Calculated properties

transition-state theory with Eckart tunneling on ωB97M-V//ωB97X-D3(BJ) predicts that the gas-phase ligand exchange PtH(CH3)(cod) + SiH4 → PtH2(cod) + SiH3CH3 (cod: 1,5-cyclooctadiene) (remark: not checked against measurements) has a common logarithm of the high-pressure limiting rate coefficient in cm³ molecule⁻¹ s⁻¹ at 100 °C of -26.0, a common logarithm of the high-pressure limiting rate coefficient in cm³ molecule⁻¹ s⁻¹ at 200 °C of -23.6, a common logarithm of the high-pressure limiting rate coefficient in cm³ molecule⁻¹ s⁻¹ at 300 °C of -22.0 and a common logarithm of the high-pressure limiting rate coefficient in cm³ molecule⁻¹ s⁻¹ at 400 °C of -20.8.
transition-state theory with Eckart tunneling on r2SCAN-D4//ωB97X-D3(BJ) predicts that the gas-phase ligand exchange MeCpPtMe3 + SiCl4 → MeCpPtMe2Cl + SiCl3CH3 (remark: not checked against measurements; part of the path wasn't followed, so the barrier may be higher) has a common logarithm of the high-pressure limiting rate coefficient in cm³ molecule⁻¹ s⁻¹ at 100 °C of -39.4, a common logarithm of the high-pressure limiting rate coefficient in cm³ molecule⁻¹ s⁻¹ at 200 °C of -34.4, a common logarithm of the high-pressure limiting rate coefficient in cm³ molecule⁻¹ s⁻¹ at 300 °C of -31.1 and a common logarithm of the high-pressure limiting rate coefficient in cm³ molecule⁻¹ s⁻¹ at 400 °C of -28.7.
transition-state theory with Eckart tunneling on PW6B95-D3(BJ)//ωB97X-D3(BJ) gives the gas-phase oxidative addition Ru(cod)(CO)2 + CH4 → RuH(CH3)(cod)(CO)2 (cod: 1,5-cyclooctadiene) (remark: the same calculation in ωB97M-V missed its lab check on rates; may be far slower at low pressure) a common logarithm of the high-pressure limiting rate coefficient in cm³ molecule⁻¹ s⁻¹ at 100 °C of -24.6, a common logarithm of the high-pressure limiting rate coefficient in cm³ molecule⁻¹ s⁻¹ at 200 °C of -22.3, a common logarithm of the high-pressure limiting rate coefficient in cm³ molecule⁻¹ s⁻¹ at 300 °C of -20.7 and a common logarithm of the high-pressure limiting rate coefficient in cm³ molecule⁻¹ s⁻¹ at 400 °C of -19.6.
transition-state theory with Eckart tunneling on ωB97M-V//ωB97X-D3(BJ) gives the metathesis reaction Si(CH3)4 + GeH4 → SiH(CH3)3 + GeH3CH3 in the gas phase (remark: not checked against measurements) a common logarithm of the high-pressure limiting rate coefficient in cm³ molecule⁻¹ s⁻¹ at 100 °C of -60.7, a common logarithm of the high-pressure limiting rate coefficient in cm³ molecule⁻¹ s⁻¹ at 200 °C of -50.6, a common logarithm of the high-pressure limiting rate coefficient in cm³ molecule⁻¹ s⁻¹ at 300 °C of -44.0 and a common logarithm of the high-pressure limiting rate coefficient in cm³ molecule⁻¹ s⁻¹ at 400 °C of -39.3.
transition-state theory with Eckart tunneling on PW6B95-D3(BJ)//ωB97X-D3(BJ) gives the gas-phase abstraction Mo((CH3)3CN)2Cl2 + CH3 → Mo((CH3)3CN)2Cl + CH3Cl (remark: not checked against measurements) a common logarithm of the high-pressure limiting rate coefficient in cm³ molecule⁻¹ s⁻¹ at 100 °C of -23.1, a common logarithm of the high-pressure limiting rate coefficient in cm³ molecule⁻¹ s⁻¹ at 200 °C of -21.0, a common logarithm of the high-pressure limiting rate coefficient in cm³ molecule⁻¹ s⁻¹ at 300 °C of -19.6 and a common logarithm of the high-pressure limiting rate coefficient in cm³ molecule⁻¹ s⁻¹ at 400 °C of -18.5.
transition-state theory with Eckart tunneling on ωB97M-V//ωB97X-D3(BJ) gives the addition MoOCl3(g) + HI(g) → Mo(OH)Cl3I(g) (remark: not checked against measurements; may be far slower at low pressure) a common logarithm of the high-pressure limiting rate coefficient in cm³ molecule⁻¹ s⁻¹ at 100 °C of -22.2, a common logarithm of the high-pressure limiting rate coefficient in cm³ molecule⁻¹ s⁻¹ at 200 °C of -20.6, a common logarithm of the high-pressure limiting rate coefficient in cm³ molecule⁻¹ s⁻¹ at 300 °C of -19.4 and a common logarithm of the high-pressure limiting rate coefficient in cm³ molecule⁻¹ s⁻¹ at 400 °C of -18.6.
transition-state theory with Eckart tunneling on PBE0-D3(BJ)//ωB97X-D3(BJ) predicts that the gas-phase ligand exchange Pt(CH3)2(cod) + SiH(CH3)3 → PtH(CH3)(cod) + Si(CH3)4 (cod: 1,5-cyclooctadiene) (remark: not checked against measurements; part of the path wasn't followed, so the barrier may be higher) has a common logarithm of the high-pressure limiting rate coefficient in cm³ molecule⁻¹ s⁻¹ at 100 °C of -27.7, a common logarithm of the high-pressure limiting rate coefficient in cm³ molecule⁻¹ s⁻¹ at 200 °C of -25.2, a common logarithm of the high-pressure limiting rate coefficient in cm³ molecule⁻¹ s⁻¹ at 300 °C of -23.6 and a common logarithm of the high-pressure limiting rate coefficient in cm³ molecule⁻¹ s⁻¹ at 400 °C of -22.5.
transition-state theory with Eckart tunneling on r2SCAN-D4//ωB97X-D3(BJ) gives the homogeneous gas-phase protolytic reaction between SiF2I2 and HI producing SiFI3 and HF (remark: the same calculation in ωB97M-V missed its lab check on rates) a common logarithm of the high-pressure limiting rate coefficient in cm³ molecule⁻¹ s⁻¹ at 100 °C of -36.9, a common logarithm of the high-pressure limiting rate coefficient in cm³ molecule⁻¹ s⁻¹ at 200 °C of -32.1, a common logarithm of the high-pressure limiting rate coefficient in cm³ molecule⁻¹ s⁻¹ at 300 °C of -28.9 and a common logarithm of the high-pressure limiting rate coefficient in cm³ molecule⁻¹ s⁻¹ at 400 °C of -26.7.
transition-state theory with Eckart tunneling on PW6B95-D3(BJ)//ωB97X-D3(BJ) predicts that the formation of RuHCl(PF3)4 from Ru(PF3)4 and HCl by gas-phase oxidative addition (remark: the same calculation in ωB97M-V missed its lab check on rates; overstated, as the saddle lies below the reactants; may be far slower at low pressure) has a common logarithm of the high-pressure limiting rate coefficient in cm³ molecule⁻¹ s⁻¹ at 100 °C of -9.6, a common logarithm of the high-pressure limiting rate coefficient in cm³ molecule⁻¹ s⁻¹ at 200 °C of -10.1, a common logarithm of the high-pressure limiting rate coefficient in cm³ molecule⁻¹ s⁻¹ at 300 °C of -10.6 and a common logarithm of the high-pressure limiting rate coefficient in cm³ molecule⁻¹ s⁻¹ at 400 °C of -11.0.
transition-state theory with Eckart tunneling on ωB97M-V//ωB97X-D3(BJ) gives the gas-phase protolysis NbCp(CO)4 + HCl → NbCl(CO)4 + CpH (remark: this method missed its lab check on rates; a lower saddle may exist) a common logarithm of the high-pressure limiting rate coefficient in cm³ molecule⁻¹ s⁻¹ at 100 °C of -34.4, a common logarithm of the high-pressure limiting rate coefficient in cm³ molecule⁻¹ s⁻¹ at 200 °C of -29.9, a common logarithm of the high-pressure limiting rate coefficient in cm³ molecule⁻¹ s⁻¹ at 300 °C of -27.0 and a common logarithm of the high-pressure limiting rate coefficient in cm³ molecule⁻¹ s⁻¹ at 400 °C of -24.9.
transition-state theory with Eckart tunneling on ωB97M-V//ωB97X-D3(BJ) predicts that the gas-phase protolysis RhCp(CO)2 + HBr → RhBr(CO)2 + CpH (remark: this method missed its lab check on rates; a lower saddle may exist) has a common logarithm of the high-pressure limiting rate coefficient in cm³ molecule⁻¹ s⁻¹ at 100 °C of -27.5, a common logarithm of the high-pressure limiting rate coefficient in cm³ molecule⁻¹ s⁻¹ at 200 °C of -24.7, a common logarithm of the high-pressure limiting rate coefficient in cm³ molecule⁻¹ s⁻¹ at 300 °C of -22.8 and a common logarithm of the high-pressure limiting rate coefficient in cm³ molecule⁻¹ s⁻¹ at 400 °C of -21.4.
transition-state theory with Eckart tunneling on r2SCAN-D4//ωB97X-D3(BJ) predicts that the vapor-phase conversion of NbI5 to Nb(CH3CH(CH3)O)I4 by protonolysis with CH3CH(CH3)OH (byproduct HI) (remark: the same calculation in ωB97M-V missed its lab check on rates) has a common logarithm of the high-pressure limiting rate coefficient in cm³ molecule⁻¹ s⁻¹ at 100 °C of -14.7, a common logarithm of the high-pressure limiting rate coefficient in cm³ molecule⁻¹ s⁻¹ at 200 °C of -15.0, a common logarithm of the high-pressure limiting rate coefficient in cm³ molecule⁻¹ s⁻¹ at 300 °C of -15.1 and a common logarithm of the high-pressure limiting rate coefficient in cm³ molecule⁻¹ s⁻¹ at 400 °C of -15.2.
transition-state theory with Eckart tunneling on PBE0-D3(BJ)//ωB97X-D3(BJ) predicts that the gas-phase protolysis MoOCl3 + (CH3)2NNH2 → MoO(CH3N(CH3)NH)Cl2 + HCl (remark: the same calculation in ωB97M-V missed its lab check on rates; overstated, as the saddle lies below the reactants) has a common logarithm of the high-pressure limiting rate coefficient in cm³ molecule⁻¹ s⁻¹ at 100 °C of -12.2, a common logarithm of the high-pressure limiting rate coefficient in cm³ molecule⁻¹ s⁻¹ at 200 °C of -13.0, a common logarithm of the high-pressure limiting rate coefficient in cm³ molecule⁻¹ s⁻¹ at 300 °C of -13.5 and a common logarithm of the high-pressure limiting rate coefficient in cm³ molecule⁻¹ s⁻¹ at 400 °C of -13.8.
transition-state theory with Eckart tunneling on CCSD(T)//ωB97X-D3(BJ) predicts that the homogeneous gas-phase protolytic reaction between ReCl5 and H2O2 producing Re(OOH)Cl4 and HCl (remark: the same calculation in ωB97M-V missed its lab check on rates; strong spin-orbit coupling is left out; its basis overbinds saddles with such heavy atoms, so the barrier is probably too low) has a common logarithm of the high-pressure limiting rate coefficient in cm³ molecule⁻¹ s⁻¹ at 100 °C of -16.2, a common logarithm of the high-pressure limiting rate coefficient in cm³ molecule⁻¹ s⁻¹ at 200 °C of -15.8, a common logarithm of the high-pressure limiting rate coefficient in cm³ molecule⁻¹ s⁻¹ at 300 °C of -15.5 and a common logarithm of the high-pressure limiting rate coefficient in cm³ molecule⁻¹ s⁻¹ at 400 °C of -15.2.
transition-state theory with Eckart tunneling on CCSD(T)//ωB97X-D3(BJ) predicts that the homogeneous gas-phase protolytic reaction between In(CH3)2I and HI producing In(CH3)I2 and CH4 (remark: the same calculation in ωB97M-V missed its lab check on rates; its basis overbinds saddles with such heavy atoms, so the barrier is probably too low) has a common logarithm of the high-pressure limiting rate coefficient in cm³ molecule⁻¹ s⁻¹ at 100 °C of -17.5, a common logarithm of the high-pressure limiting rate coefficient in cm³ molecule⁻¹ s⁻¹ at 200 °C of -16.6, a common logarithm of the high-pressure limiting rate coefficient in cm³ molecule⁻¹ s⁻¹ at 300 °C of -16.0 and a common logarithm of the high-pressure limiting rate coefficient in cm³ molecule⁻¹ s⁻¹ at 400 °C of -15.6.
transition-state theory with Eckart tunneling on CCSD(T)//ωB97X-D3(BJ) gives the homogeneous gas-phase protolytic reaction between RuCl2(CO)3 and HI producing RuClI(CO)3 and HCl (remark: the same calculation in ωB97M-V missed its lab check on rates; in ωB97M-V at 300 °C it's limited by collisions, so only an upper bound; overstated, as the saddle lies below the reactants; its basis overbinds saddles with such heavy atoms, so the barrier is probably too low) a common logarithm of the high-pressure limiting rate coefficient in cm³ molecule⁻¹ s⁻¹ at 100 °C of -9.6, a common logarithm of the high-pressure limiting rate coefficient in cm³ molecule⁻¹ s⁻¹ at 200 °C of -9.6, a common logarithm of the high-pressure limiting rate coefficient in cm³ molecule⁻¹ s⁻¹ at 300 °C of -9.5 and a common logarithm of the high-pressure limiting rate coefficient in cm³ molecule⁻¹ s⁻¹ at 400 °C of -9.5.